| formula | system | theory | remark | ²⁷Al isotropic hyperfine coupling constant [MHz] | b(²⁷Al) = (A∥ − A_iso)/2 [MHz] |
|---|---|---|---|---|---|
| wurtzite AlN | substitutional B impurity at the Al site adjacent to a N-site vacancy (B_{Al}–V_{N}), charge +2, spin 1/2, about Cs symmetry, nucleus: Al with 4 N at 1.88 to 1.91 Å, 3.0 Å from the atom with the most spin, mean of 2 alike | r2SCAN on HSE06 geometries | the isotropic part lacks core polarization | 12.3 | 0.93 |